{"compound": "a free-standing (-101) film of 8 cation layers cut from monoclinic (P21/c) ZrO2", "system": "with 4 H2O taken up on each face per 35 Å² cell", "method": "r2SCAN+rVV10", "remark": "not checked against measurements", "average Bader charge of surface H2O not bonded to any cation [e]": 0.00, "average metal–H2O bond length of surface μ_1-H2O [Å]": 2.35, "average Bader charge of surface H2O bonded to 1 cation [e]": 0.01}
{"compound": "free-standing (010) slab of polar orthorhombic (Pca21) HfO2 with 6 cation layers", "system": "polar axis c, with 3 H2O taken up on each face per 26 Å² cell", "method": "r2SCAN+rVV10", "remark": "not checked against measurements; some molecules are loosely bound and turn easily; sensitive to the arrangement of H", "mean Bader charge of H2O bound to no cations (at the face with the higher vacuum level) [e]": 0.00}
{"compound": "free-standing (100) slab of polar orthorhombic (Pca21) Hf0.5Zr0.5O2 with 6 cation layers", "system": "polar axis c, Hf and Zr in alternate planes, with 4 H2O taken up on each face per 26 Å² cell", "method": "r2SCAN+rVV10", "remark": "not checked against measurements", "mean Bader charge of H2O bound to no cations (at the polarization's positive face) [e]": 0.00}
{"compound": "a free-standing (101) film of 6 cation layers cut from rutile (P42/mnm) GeO2", "system": "2×1 cell, with 5 H2O taken up on each face per 46 Å² cell", "method": "r2SCAN+rVV10", "remark": "not checked against measurements", "average Bader charge of surface H2O not bonded to any cation [e]": 0.01}